r²SCAN ΔSCF on r²SCAN+rVV10 geometries run on α-quartz SiO2(10-10) with 7.6 vicinal silanols per nm², W atom (in F5W; bonded to 5 F, and to O of the surface) of the adsorbed product of the step O-H* + WF6 → O-WF5* + HF, coverage 0.76 per nm² (remark: not checked against measurements; the product may have lower forms; less sure for a transition metal in a compound) finished: initial-state part of the W 4f7/2 shift (relative to W bonded to 6 F in gaseous WF6) = -0.52 eV